MACE-MPA-0 (machine-learned potential) gives CrPtSb<sub>2</sub> (space group #164) a Voigt–Reuss–Hill shear modulus of 34.01 GPa, a Young's modulus E in the Hill approximation of 90.25 GPa, a c<sub>11</sub> of 126.0 GPa, a c<sub>12</sub> of 74.23 GPa, a c<sub>13</sub> of 54.83 GPa and a c<sub>33</sub> of 163.0 GPa.